Computed values

## In-Zn-O in the amorphous phase (In:Zn at. ratio 1:1), In atom (bonded to 6 O; 3.60 Å from the defect) at an O vacancy (charge 0; the missing O was bonded to 2 In and 2 Zn; nearest metals In at 1.7 Å, In at 2.0 Å, Zn at 2.1 Å, Zn at 2.5 Å and In at 3.6 Å)
LAK on r²SCAN geometries results
remark: such values missed their lab check, which had only other elements; a learned potential made the glass
QCC C_Q for In-115: -199 MHz

## amorphous In-Ga-Zn oxide (In:Ga:Zn = 1:3:6), O atom (bonded to 1 Ga and 2 Zn at 1.83 to 1.96 Å), defect-free, quenched sample 6
r2SCAN meta-GGA results
remark: such values missed their lab check; a learned potential made the glass
NQCC C_Q for ¹⁷O: 3.37 MHz
asymmetry η<sub>Q</sub> of the quadrupole coupling tensor: 0.64

## supported Sn4 cluster on low-cristobalite SiO<sub>2</sub>(101) covered with OSiMe3 at 2.4 groups/nm² and OH at 2.4 groups/nm², most stable cluster geometry obtained, surface reaction not included
HSE06+D3(BJ)//r²SCAN+rVV10 results
remark: the same calculation in r2SCAN+rVV10 missed its lab check; may include a change of the surface itself
energy released per atom on forming the adsorbed cluster from free gas-phase atoms (positive if exothermic): 2.46 eV
E<sub>frag</sub> (2 + 2 atoms, fragments adsorbed): 3.23 eV

## β-Si<sub>3</sub>N<sub>4</sub>, pair made of oxygen substituting for nitrogen and an interstitial oxygen atom, at the N site with 3 Si neighbors (average distance 1.73 Å), spin moment 1 μB in the 0 charge state and 0 μB in the -1 charge state
HISS results
remark: this method missed its lab check
charge-state transition level (0/-) referenced to the VBM: 1.77 eV
charge-state transition level (0/-) under the CBM: 4.86 eV

## Sn at the Σ3 (111)[1-10] symmetric tilt grain boundary of bcc W, W substitutional site, 2.0 Å off the boundary plane, 1 solute/0.70 nm²
r2SCAN meta-GGA results
remark: this method missed its lab check
energy change on moving the solute from a substitutional site in bulk W to the segregation site: -1.12 eV

## AlSc (space group Pm-3m), free-standing (110) slab, 1.43 nm thick,, 6-layer slab
RPBE on rescaled r²SCAN geometries results
remark: this method missed its lab check on elements' work functions
electron work function: 3.44 eV

## alpha-Al2O3 (space group R-3c), As on O's site, net spin 1 μB at charge 0 and 0 μB at charge -1
HSE06 hybrid DFT results
remark: such energies were too low in their lab check
vertical PL energy, conduction band electron captured by the defect at q = 0: 2.30 eV
vertical absorption energy for exciting an electron from the defect at charge -1 to the conduction band: 4.63 eV
vertical emission energy for radiative hole capture at charge state -1: 3.48 eV
vertical photoionisation energy for hole release from charge state 0: 5.82 eV

## zinc-blende CdS (space group F-43m), Ir on Cd's site
DD-RSH-CAM results
lowest charge state that is stable: 0.00 e